With DFT-r2SCAN, we obtain for cubic CdHg3S4 (P-43m) ((110) biaxial strain, ε = +3%) a ρ_calc of 6.544 g/cc, a mean NN distance of 2.582 angstrom, a shortest Hg nearest-neighbour distance of 2.591 angstrom, a distance from mercury to the furthest atom in its first coordination sphere of 2.605 angstrom and an ε⊥ (normal to the (110) plane) of -3.073 %. Calculations on HfTiNi2Ge4 (P4mm) with HISS yield a second-order elastic constant C33 of 217.3 GPa, a second-order elastic constant C44 of 91.76 GPa, a νH of 0.273, a polycrystalline P-wave velocity of 5.213 km s⁻¹, a polycrystalline transverse sound velocity of 2.913 km s⁻¹ and a Debye temperature from elastic constants of 392.2 K.